- orthorhombic Ca-Ni compound Ca2Ni3 (Cmce, no. 64): r²SCAN compression modulus 76 GPa
- Ni3Si (Pm-3m): derived from VASP (r²SCAN), and from the RPA on the lowest face (on RPBE's orbitals, with r²SCAN's relaxation) shear modulus × atomic spacing / surface energy (RPA) 11.1
- cubic yttrium tin carbide (Y3SnC) (Pm-3m, no. 221), (210)-oriented surface: r²SCAN E_surf 1.40 J m⁻²
- cubic Tl2O3: r²SCAN+rVV10 magnetization M 0.00 μB per atom
- rhombohedral Ta4C2N (R-3m, no. 166): r²SCAN compression modulus 295 GPa
- orthorhombic hafnium platinum nitride (Hf3PtN) (Cmcm, no. 63), neutral nitrogen-site vacancy, N-rich regime: r²SCAN E_f 4.48 eV
- rhombohedral radium titanium oxide (RaTiO3) (R3m, no. 160): r²SCAN+rVV10 splitting between the lowest and next conduction bands at the conduction band minimum 0.13 eV, smallest energy separation to the next band among states near the valence band maximum 0.03 eV, hole effective mass in the lightest direction 2.48 m0, hole effective mass in the heaviest direction 2.72 m0, splitting between the spin-up and spin-down valence band maxima 0.00 eV, VB1–VB2 splitting at the VBM 0.03 eV
- Sr2Ge2Bi (Cmmm): r²SCAN magnetization M 0.00 μB per atom
- tetragonal mercury cadmium telluride (HgCdTe2) (I-42d, no. 122): r²SCAN E_f -0.38 eV atom⁻¹
- orthorhombic yttrium germanide (YGe2) (Cmmm, no. 65), (061)-oriented surface: r²SCAN E_surf 0.74 J m⁻²
- cubic Ag3GeO4 (P-43n, no. 218), (210)-oriented surface: r²SCAN E_surf 0.70 J m⁻²
- tetragonal erbium iron silicide (ErFe2Si2) (I4/mmm, no. 139), (001)-oriented surface: r²SCAN E_surf 2.05 J m⁻²